Computed values

MACE-MPA-0 (machine-learned potential) predicts that monoclinic Ba₂SnPbO₆ (barium tin lead oxide) [C2/m, no. 12] has a V/N of 15.5 Å3/atom.
r2SCAN meta-GGA gives rhombohedral ordered CdSe₀.₂Te₀.₈ [R3m, no. 160] (-2% biaxial strain in the (0001) plane) a V/N of 33.1 Å3/atom.
r2SCAN meta-GGA predicts that rhombohedral RbZn₂BO₃Cl₂ [R32, no. 155] (at 6 GPa) has a V/N of 17.8 Å3/atom.
r2SCAN meta-GGA predicts that rhombohedral Sr₃Ca₃SiS₈ [R-3m, no. 166] has a V/N of 25.6 Å3/atom.